## hexagonal Mo$_{2}$N in P6$_{3}$/mmc, hexagonal
HSE06 hybrid DFT results
lowest ω$_{opt}$(Γ) (< 0 if imaginary): -47.80 1/cm

## tetragonal GaRhSr in P4/nmm, tetragonal, (001) plane strained biaxially by +1.5%, remaining dimensions unchanged
DFT-LDA results
density of states within about 0.2 eV of the Fermi energy: 0.274 states/eV per atom
energy relative to the unstrained structure: 5.048 meV per atom
average in-plane stress (tensile positive): 2.363 GPa

## tetragonal ZnCu$_{2}$GeTe$_{4}$ in I$\bar{4}$2m, tetragonal, -0.75% [100] uniaxial strain
PET-MAD-S 1.6 (machine-learned potential) results
energy relative to the unstrained structure: 0.198 meV per atom
uniaxial stress (tension positive): -0.304 GPa

## cubic NiCuH$_{3}$ in Pm$\bar{3}$m, cubic
HSE06 hybrid DFT results
formation energy: 0.13 eV per atom

## cubic Mg$_{4}$TeSe$_{3}$ in Pm$\bar{3}$m, cubic, under biaxial strain of -2% in the (111) plane
r2SCAN meta-GGA results
energy relative to the unstrained structure: 7.646 meV per atom
average in-plane stress (tensile positive): -2.867 GPa

## orthorhombic Al$_{6}$P$_{5}$As in C222, orthorhombic, +1.6% [010] uniaxial strain
HSE06 hybrid DFT results
calculated E$_{g}$: 2.14 eV

## orthorhombic Pb$_{4}$SrSe$_{5}$ in Immm, orthorhombic
PET-MAD-S 1.6 (machine-learned potential) results
lowest ω$_{opt}$(Γ) (< 0 if imaginary): 34.60 1/cm

## monoclinic Sn$_{5}$GeSi$_{3}$C$_{3}$ in Cm, monoclinic, under biaxial strain of +1% in the (010) plane
vdW-DF3-opt1 results
density of states within about 0.4 eV of the Fermi energy: 0.127 states/eV per atom

## rhombohedral PbIn$_{2}$Cl$_{6}$ in R3, rhombohedral
DFT (PBEsol) results
D$_{calc}$: 4.220 g/cc
average nearest-neighbor distance ⟨d$_{NN}$⟩: 2.622 Å
a: 7.132 Å
unit-cell edge length c: 17.41 Å
average Cl nearest-neighbor distance: 2.525 Å

## PdPtAuCu2 in Cm, at 10 GPa
PET-OMat-S (machine-learned potential) results
volume: 13.8 Å³ per atom

## Y4AgAu3Te2 in Imm2
r2SCAN meta-GGA results
density of states within about 0.4 eV of the Fermi energy: 0.738 states/eV per atom
G$_{VRH}$: 15.13 GPa
Hill Young's modulus E$_{H}$: 42.28 GPa
maximum zone-centre vibrational frequency of the computational cell: 209.2 1/cm
energy of mixing ΔE$_{mix}$ (reference states: Y$_{2}$Ag$_{2}$Te and Y$_{2}$Au$_{2}$Te, both in space group P$\bar{6}$m2): -8.079 meV per atom
Poisson's ratio (Voigt–Reuss–Hill average): 0.397

## tetragonal Ta$_{2}$Ge in I4/mcm, tetragonal, fixed Hf$_{2}$Ge cell
HSE06 hybrid DFT results
density of states within about 0.2 eV of the Fermi energy: 0.473 states/eV per atom

## hexagonal Ru$_{5}$Nb in P$\bar{6}$2m, hexagonal
MS0 results
density of states within about 0.2 eV of the Fermi energy: 0.974 states/eV per atom

## tetragonal In$_{2}$WTi$_{3}$ in P4/mmm, tetragonal
r2SCAN meta-GGA results
phonon-limited in-plane resistivity ρ$_{ab}$ at 300 K: 70.97 micro-ohm cm
electron-phonon coupling constant λ: 0.455
electron MFP at 300 K: 3.393 nm

## monoclinic Al$_{5}$CuPt$_{2}$ in Pm, monoclinic, fixed Ni$_{2}$CuAl$_{5}$ cell
BEEF-vdW results
density of states within about 0.2 eV of the Fermi energy: 0.294 states/eV per atom

## BaCuZn2 in R3m
r2SCAN meta-GGA results
ρλ figure of merit for basal-plane transport: 11.37 10⁻¹⁶ Ω m²
c-axis resistivity–mean free path product: 32.03 10⁻¹⁶ Ω m²

## Pb2Zn3S2Se3 in R3m
rev-vdW-DF2 results
remark: doubtful: it includes the strain energy of another functional's geometry
formation energy: -0.53 eV per atom

## monoclinic K$_{2}$NaCsI$_{4}$ in P2/m, monoclinic
r2SCAN meta-GGA results
calculated E$_{g}$: 4.20 eV

## tetragonal VTiSi in P4/nmm, tetragonal, +1% [100] uniaxial strain
HSE06 hybrid DFT results
calculated E$_{g}$: 0.00 eV

## NaMnCl3 in R-3
MACE-MPA-0 (machine-learned potential) results
remark: without LO-TO splitting
highest optical phonon frequency at Γ: 218 1/cm

## rhombohedral GaBAs$_{2}$ in R3m, rhombohedral, pressurized to 2.5 GPa
DFT (PBEsol) results
volume: 17.5 Å³ per atom

## orthorhombic Ir$_{5}$Mo in Cmmm, orthorhombic
r2SCAN meta-GGA results
formation energy: -0.22 eV per atom

## rhombohedral SnGeO$_{3}$ in R$\bar{3}$, rhombohedral
DFT-LDA results
volume: 14.2 Å³ per atom

## orthorhombic AgPtC$_{4}$N$_{4}$ in Cmcm, orthorhombic, fixed NiAgC$_{4}$N$_{4}$ cell
r²SCAN+D3(BJ) results
density of states within about 0.4 eV of the Fermi energy: 0.272 states/eV per atom

## tetragonal Ga$_{2}$Ni$_{3}$W in P4/mmm, tetragonal
r²SCAN-L results
formation energy: -0.20 eV per atom

## monoclinic Ag$_{2}$IrRuLa$_{4}$ in Pm, monoclinic
r2SCAN meta-GGA results
density of states within about 0.4 eV of the Fermi energy: 0.636 states/eV per atom
maximum zone-centre vibrational frequency of the computational cell: 145.9 1/cm
energy of mixing ΔE$_{mix}$ (reference states: La$_{2}$IrAg and La$_{2}$RuAg, both in space group P21/m): -1.654 meV per atom

## rhombohedral Mg$_{2}$STe in R3m, rhombohedral
BEEF-vdW results
formation energy: -1.15 eV per atom

## Al3P2As in I-4m2, +1% biaxial strain in the (001) plane
r2SCAN meta-GGA results
calculated E$_{g}$^dir: 2.205 eV

## tetragonal Cd$_{4}$S$_{3}$Te in P$\bar{4}$m2, tetragonal
DFT (PBEsol) results
G$_{VRH}$: 16.05 GPa
Hill Young's modulus E$_{H}$: 43.90 GPa
elastic stiffness coefficient c$_{11}$: 84.82 GPa
elastic stiffness coefficient c$_{12}$: 34.51 GPa
elastic stiffness coefficient c$_{13}$: 48.66 GPa

## rhombohedral ZnHg$_{2}$Cd$_{2}$S$_{5}$ in R3m, rhombohedral
Stillinger-Weber (force field) results
elastic stiffness coefficient c$_{44}$: 27.88 GPa
Poisson's ratio (Voigt–Reuss–Hill average): 0.304
longitudinal sound speed in the polycrystalline material: 4.412 km s⁻¹
polycrystalline transverse sound velocity: 2.340 km s⁻¹
elastic-constant Debye temperature T$_{D}$: 270.6 K

## orthorhombic MoHf$_{2}$ in Cmcm, orthorhombic
r2SCAN meta-GGA results
a: 3.382 Å
lattice parameter b: 14.21 Å
unit-cell edge length c: 4.929 Å
D$_{calc}$: 12.70 g/cc
average nearest-neighbor distance ⟨d$_{NN}$⟩: 2.724 Å
shortest Mo–neighbor distance in the first coordination shell: 2.704 Å

## orthorhombic perovskite NbKO$_{3}$, under +2.25% shear between [001] and [100]
r²SCAN+D3(BJ)-ATM results
static ε$_{r}$: 52.2
observed: unstrained NbKO3 (perovskite, Amm2): static permittivity = 700 (298 K)